Simulation summary

Task: estimate the rev-vdW-DF2 result for the band of the Si-O stretch of OH bonded to Si (mixed with the motion of the slab's own bonds; the higher in wavenumber of 2 such; one mode per cell) at the reacting site before the step O-H* + SiPh(OMe)3 → O-SiPh(OMe)2* + MeOH on amorphous SiO2 with 4.1 OH per nm² (1.5 nm² cell) (remark: one small patch, and a learned potential made the glass).
Answer: mean bond distance of the stretching bonds 1.634 Å

Task: estimate the DFT (PBEsol) result for the band of the Si-H stretch of SiH bonded to three N (9 modes per cell) on β-Si3N4(0001) with 6.0 Si-H and 6.0 NH per nm² (computational cell 1.5 nm² in area).
Answer: mean bond distance of the stretching bonds 1.495 Å

Q: What does DFT (PBEsol) give for the band of the O-H stretch of hydrogen-bonded OH bonded to two Al (one mode per cell) on amorphous Al2O3 surface with 7.2 OH groups per nm² (computational cell 1.1 nm² in area) (remark: one small patch, and a learned potential made the glass)?
A: The mean bond distance of the stretching bonds is 1.004 Å.

Task: estimate the rev-vdW-DF2 result for the band of the Ge-Cl stretch of Cl bonded to Ge (one mode per cell) at the reacting site before the step H(g) + Cl* → HCl(g) (at a surface Ge atom next to Si) on Cl-covered Si(001)-2×1 (2.4 nm² cell).
Answer: mean bond distance of the stretching bonds 2.183 Å